Calculated properties

Q: What does r2SCAN+rVV10 with HSE06 band edges give for calcium fluoride (111)/barium oxide (100)?
A: The valence band offset ΔEv (positive if lower in the substrate) is -5.51 eV and the conduction band offset ΔEc (positive if lower in the substrate) is 0.758 eV.

Task: estimate the r2SCAN+rVV10 with HSE06 band edges result for yttrium tantalate (001)/ScAl3N4 (010) [wurtzite (11-20)].
Answer: valence band offset ΔEv (positive if lower in the substrate) -0.835 eV and conduction band offset ΔEc (positive if lower in the substrate) -0.243 eV

Task: estimate the r2SCAN+rVV10 with HSE06 band edges result for strontium fluoride (111)/RuGa2 (001).
Answer: valence band offset ΔEv (positive if lower in the substrate) -6.13 eV and conduction band offset ΔEc (positive if lower in the substrate) 2.36 eV

Q: What does r2SCAN+rVV10 with HSE06 band edges give for strontium stannate (010)/tetragonal lead titanate (100)?
A: The valence band offset ΔEv (positive if lower in the substrate) is -1.33 eV and the conduction band offset ΔEc (positive if lower in the substrate) is -0.612 eV.

Task: estimate the r2SCAN+rVV10 with HSE06 band edges result for Fm-3m SrO(100) on Fm-3m HfO2(110), fit 2.
Answer: valence band offset ΔEv (positive if lower in the substrate) 0.0151 eV and conduction band offset ΔEc (positive if lower in the substrate) -0.642 eV

Q: What does r2SCAN+rVV10 with HSE06 band edges give for magnesium bromide (0001)/rhombohedral molybdenum disulfide (0001)?
A: The valence band offset ΔEv (positive if lower in the substrate) is -2.14 eV and the conduction band offset ΔEc (positive if lower in the substrate) is 1.91 eV.

Q: What does r2SCAN+rVV10 with HSE06 band edges give for indium niobate (110)/cubic cadmium selenide (110)?
A: The valence band offset ΔEv (positive if lower in the substrate) is -2.14 eV and the conduction band offset ΔEc (positive if lower in the substrate) is 1.34 eV.

Q: What does r2SCAN+rVV10 with HSE06 band edges give for P-3m1 SnSe2(0001) on P-3m1 ZrSe2(0001)?
A: The valence band offset ΔEv (positive if lower in the substrate) is -0.511 eV and the conduction band offset ΔEc (positive if lower in the substrate) is -0.0874 eV.